Calculated properties

1. clean molybdenum (110) surface, reaction MoCl5 → MoCl4* + Cl* at a full inhibitor layer of diethyl sulfide (bound by Et2S → C2H5S* + C2H5*; 2.6 per nm²), less one molecule per cell,, 1.54 nm² cell: r2SCAN+rVV10 (remark: an unconfirmed saddle; the inhibitors move aside, over an unknown barrier; the reference layer relaxed to a lower form) QTAIM charge of the reacting Cl atom at the transition state -0.65 e